crystal	symmetry	system	functional	remark	highest-frequency Γ mode without LO–TO splitting [cm⁻¹]
Co$_2$GeS$_4$	No. 121	-	r2SCAN	without LO-TO splitting	373
SrSbBiO6	P312	+3% uniaxial strain along [11-20]	PBEsol	without LO-TO splitting	612
Cd4Zn4S7Se	P3m1	on the lattice of Mg4Zn4S7Se	r2SCAN	without LO-TO splitting	364
CuPtSr$_2$	No. 160	-	PBEsol	without LO-TO splitting	198
PbHgLi$_2$O$_4$	No. 121	-	PBEsol	without LO-TO splitting	531
InLuSe$_2$	No. 160	(0001)-plane biaxial strain: +1%, cell clamped out of plane	HISS	without LO-TO splitting	168
GaRh$_7$	No. 225	uniaxial [001] strain of +2.4%, laterally clamped	GFN1-xTB (tight binding)	without LO-TO splitting	240
In$_4$AuPdSc$_6$	No. 139	-	PET-MAD-S 1.6 (machine-learned potential)	without LO-TO splitting	233
Cd6S3Se2Te	P-4m2	-	PET-OMat-S (machine-learned potential)	without LO-TO splitting	256
LuSbCl$_6$	No. 5	-	r2SCAN+D3(BJ)	without LO-TO splitting	265
CaBaAsF	No. 129	-	r2SCAN	without LO-TO splitting	260
CuAuCa$_4$	No. 97	(001) plane strained biaxially by +2%	r2SCAN	without LO-TO splitting	185
Ga$_5$N$_2$As$_3$	No. 44	-	PBEsol	without LO-TO splitting	606
Ti2NbSb	P4/mmm	-	LDA	without LO-TO splitting	262
SrBaSeSO$_8$	No. 156	(10$\bar{1}$0) plane strained biaxially by +1%	PBEsol	without LO-TO splitting	1133
Ga$_2$TeSe	No. 187	uniaxial strain ε = +2.4% along [11$\bar{2}$0]	HSE06+D3	without LO-TO splitting	297